Simulation summary

Compound; Space group; Case; Functional; Remark; Result
clean (0001) surface of ruthenium; -; "tetrakis(dimethylamido)hafnium adsorbed on a full inhibitor layer of butanethiol (bound by BuSH → C4H9S* + ½ H2; 5.7 per nm²), 10 Pa gas pressure, 1.57 nm² cell"; transition-state theory on rev-vdW-DF2//r2SCAN+rVV10; "not checked against measurements; with estimated vibrations"; log10 θeq of the intact molecule at 250 °C, neglecting reactions -11.4
H-covered 4H-SiC(000-1) with bilayer steps, apart from the reacting sites; -; "reaction SiH3CH3(g) → SiH2CH3* + H* (dissociative adsorption; SiH2CH3 goes to the C atom and H to the Si atom) at an atom of a step's edge and the lower terrace's nearest (bare Si and bare C), in-plane supercell area 2.62 nm²"; HSE06-D3(BJ)//r2SCAN+rVV10; not checked against measurements; "adsorption energy before reaction (negative if bound) -0.89 eV; reaction energy relative to the separated reactants -3.14 eV; energy of reaction from isolated reactants to product, at the best site identified -3.76 eV"
gas-phase reaction ZnH2 + H2S → ZnH(SH) + H2; -; -; PBE0-D3(BJ); "not checked against measurements; the barrier from the reactants' complex may be much higher"; "single-step enthalpy barrier at 298 K from separated reactants 45.1 kJ mol⁻¹; entropy of activation at 298 K and 1 bar (elementary step, from separated reactants) -113 J/(mol K)"
Rh(111) with an adatom; -; reaction Rh* + 2 Hhfac(g) → Rh(hfac)2(g) + H2(g) at the added Rh atom (originally bonded to 3 Rh), 1.55 nm² cell; r2SCAN+rVV10; "not checked against measurements; r2SCAN+rVV10's magnetism here may be an artefact"; net reaction energy per atom removed 0.08 eV
nickel monosilicide; #62; pair of substitutional Al on the Si site and off-centre substitutional O on the Ni site, MnP structure, supercell of 96 sites, solute–solute distance 3.64 Å, site-to-site distance 4.09 Å, no shared host neighbours, O with 3 Si neighbours; DFT-r2SCAN; "not checked against measurements; may include binding to the vacancy beside O"; binding energy of the complex (positive if association is favoured) 0.003 eV
Al(CH₃)F* → AlF* + CH₃* on Al/Ni-terminated NiAl(110); -; -; harmonic transition-state theory on optB88-vdW//rev-vdW-DF2; the same calculation in rev-vdW-DF2 missed its lab check on barriers; "base-10 logarithm of the forward reaction rate constant in s⁻¹ at 200 °C 2.3; base-10 logarithm of the forward reaction rate constant in s⁻¹ at 300 °C 4.1; base-10 logarithm of the forward reaction rate constant in s⁻¹ at 400 °C 5.3; log10 of the reverse reaction rate per site in s⁻¹ at unit coverages and 300 °C 12.0"
tetragonal P42/nmc ZrO₂ with Sm substituting 18.8% of the cation sites and charge-compensating vacancies on 4.69% of the O sites; -; unstressed, disorder represented by a single Zr₂₆Sm₆O₆₁ quasirandom cell; DFT-PBEsol; "not checked against measurements; the tetragonal cell is distorted, and is tetragonal only on average; nearer to cubic than to tetragonal"; "shortest lattice parameter of the pseudocubic cell 5.149 Å; intermediate-length cell edge in the pseudocubic setting 5.157 Å; longest pseudocubic axis 5.160 Å"
gaseous WF4⁺; -; doublet, cation of: tungsten tetrafluoride; ωB97X-D3(BJ); -; "zero-point energy 0.256 eV; smallest harmonic wavenumber 166 1/cm; highest harmonic frequency 820 1/cm"
a-SiO₂ slab with 4.1 surface OH per nm²; -; "bis(2,4-dimethylpentadienyl)ruthenium adsorbed on a full inhibitor layer of (dimethylamino)trimethylsilane (bound by SiMe3(NMe2) + H* → SiC3H9* + C2H7N; 2.8 per nm²), less one molecule per cell,, in-plane cell area 1.45 nm²"; transition-state theory on optB88-vdW//r2SCAN+rVV10; "not checked against measurements; one patch of a glass that a learned potential made; the slab has a lower form; with estimated vibrations"; "Arrhenius activation energy for molecular desorption (250 °C) 0.90 eV; log10 of the molecular desorption rate constant in s⁻¹ at 150 °C 8.2; log10 of the molecular desorption rate constant in s⁻¹ at 250 °C 10.3; log10 of the molecular desorption rate constant in s⁻¹ at 350 °C 11.6"
regular Hf-O bond near the interface of orthorhombic Hf0.5Zr0.5O2(100) on amorphous SiO2; -; 0.2 Å into the orthorhombic Hf0.5Zr0.5O2 from interface 1, total charge 0, reaction: among the atoms of Hf-O + H2O, a step that breaks Hf-O, O-Si and O-H and forms O-H; RPBE; "one path at one site in one model; a more direct path may be much lower; not checked against measurements"; "Ea (forward) 0.94 eV; backward barrier 0.82 eV"
single Se atom on a freestanding h-BN monolayer with one N vacancy; -; the relaxed defect's two sides differ, and one is called the upper; rev-vdW-DF2 on r2SCAN+rVV10 geometries; "r2SCAN+rVV10 missed the one such barrier measured; partly strain, at r2SCAN+rVV10's lattice constant"; "E(TS) − E(sheet) − E(free atom) for passage through the sheet -1.38 eV; energy relative to an adatom on the pristine sheet (at the transition state for passing through) -0.71 eV"
clean Si(111)-2×2 with adatoms; -; "reaction Ga(CH3)3(g) → Ga(CH3)2* + CH3* (dissociative adsorption; Ga(CH3)2 goes to the Si rest atom and CH3 to the Si adatom) at an adatom and the nearest rest atom (bare Si and bare Si), 1.54 nm² cell"; HSE06-D3(BJ)//r2SCAN+rVV10; not checked against measurements; "reactant adsorption energy (negative if bound) -1.12 eV; reaction energy relative to the separated reactants -2.79 eV"
LaPd₂Ga₂; #129; DFT-r2SCAN optimised crystal structure; r2SCAN + Boltzmann transport with a constant relaxation time; "this method missed its lab check on Hall coefficients for a constant mean free path; a lower, magnetic state may exist; the mean Hall coefficient's sign depends on the scattering that is assumed; so anisotropic that a polycrystal's value can lie far from the mean"; "weak-field ordinary Hall coefficient at 295 K with the magnetic field along the a axis -0.087 ×10⁻¹⁰ m³/C; low-field ordinary RH (295 K, H ∥ c) 0.950 ×10⁻¹⁰ m³/C; orientationally averaged weak-field ordinary Hall coefficient at 295 K 0.259 ×10⁻¹⁰ m³/C"
gas-phase dissociation NiCp2⁺ → NiCp⁺ + Cp; -; -; ωB97M-V//ωB97X-D3(BJ); "not checked against measurements; may be wrong, to judge by measurements; a structure keeps a stray imaginary mode"; E_diss at 0 K 3.71 eV
bixbyite indium oxide; -; (C_O–Ga_In) defect complex, charge +2, on the In site with 6 O at 2.13 to 2.23 Å, atom: Ga with 3 O at 1.87 to 1.89 Å and 1 C at 1.90 Å, part of the defect; r2SCAN ΔSCF; "such values missed their lab check, which had only other elements; less sure, as charge may have moved towards the hole"; "ΔEB(Ga 2p) relative to Ga_In (q = 0) 0.65 eV; final-state contribution to the Ga 2p core-level shift relative to Ga on the In site in charge state 0 -0.64 eV"
gas-phase ligand exchange Ir(acac)(cod) + BH3 → IrH(cod) + BH2OC(CH3)(CHC(CH3)(O)); -; acac: acetylacetonate, cod: 1,5-cyclooctadiene; transition-state theory with Eckart tunneling on ωB97M-V//ωB97X-D3(BJ); "not checked against measurements; overstated, as the saddle lies below the reactants; the pair may be trapped as a complex"; "log10(k∞/cm³ molecule⁻¹ s⁻¹) at 100 °C -10.3; log10(k∞/cm³ molecule⁻¹ s⁻¹) at 200 °C -10.0; log10(k∞/cm³ molecule⁻¹ s⁻¹) at 300 °C -10.3; log10(k∞/cm³ molecule⁻¹ s⁻¹) at 400 °C -10.7"